Calculated properties

- stishovite (silica) (P42/mnm), (001) surface plane, d_slab = 9.4 Å: DFT (LDA) E_surf 3.2 J/m^2 [experiment: SiO2 (phase not stated): mean surface energy = 0.287 J/m² (surface free energy in vacuo)]
- LaPdIn2 intermetallic (Cmcm), (001) surface plane, d_slab = 7.5 Å: DFT-HSE06 (remark: doubtful: it includes the strain energy of another functional's geometry) E_surf 1.1 J/m^2
- ZrTi5 intermetallic (P-62m), (10-10) surface plane, d_slab = 8.9 Å: BEEF-vdW (remark: doubtful: it includes the strain energy of another functional's geometry) E_surf 2.1 J/m^2
- TaRu3 intermetallic (P63/mmc), (0001) surface plane, d_slab = 8.7 Å: PET-MAD-S 1.6 (machine-learned potential) E_surf 2.5 J/m^2
- ordered AlP0.2As0.2Sb0.6(100) slab (Imm2), d_slab = 8.4 Å: vdW-DF2 (remark: doubtful: it includes the strain energy of another functional's geometry) E_surf 0.6 J/m^2
- SrMg2PtGa intermetallic (I4mm), (100) surface plane, d_slab = 8.7 Å: DFT-r2SCAN E_surf 0.9 J/m^2
- WRu3Si2 (P4/mmm), (110) surface, 8.1 Å film: r2SCAN+SOC (remark: doubtful: it includes the strain energy of another functional's geometry) E_surf 2.4 J/m^2
- barium gold silicide BaAu2Si (I41/amd), (110) surface plane, d_slab = 3.8 Å: MS-B86bl (remark: doubtful: it includes the strain energy of another functional's geometry) E_surf 0.6 J/m^2
- BeP2 (beryllium diphosphide) (P21/c), (001) surface plane, d_slab = 6.9 Å: DFT-r2SCAN E_surf 1.1 J/m^2
- rubidium rhenium bromide Rb2ReBr6 (Fm-3m), (111) surface plane, d_slab = 12.1 Å: DFT-PBEsol (remark: not the ground state) E_surf 0.1 J/m^2
- MoPt5 (P-62m), (10-10) surface, 16.6 Å film: BEEF-vdW (remark: doubtful: it includes the strain energy of another functional's geometry) E_surf 1.9 J/m^2
- RhCo (I41/amd), (110) surface, 9.0 Å film: DFT-PBEsol E_surf 2.8 J/m^2
- Cu2SnS2Se(110) slab (Cmc21), d_slab = 11.6 Å: DFT-HSE06 (remark: doubtful: it includes the strain energy of another functional's geometry) E_surf 0.5 J/m^2
- FrGaP (Immm), (100) surface, 5.8 Å film: r2SCAN+SOC (remark: doubtful: it includes the strain energy of another functional's geometry) E_surf 0.6 J/m^2
- ScAuCuGa intermetallic (F-43m), (110) surface plane, d_slab = 4.5 Å: r2SCAN+SOC (remark: doubtful: it includes the strain energy of another functional's geometry) E_surf 1.2 J/m^2
- nickel cobalt selenide NiCo2Se4 (C2/m), (010) surface plane, d_slab = 5.3 Å: DFT-r2SCAN (remark: doubtful: it includes the strain energy of another functional's geometry) E_surf 0.6 J/m^2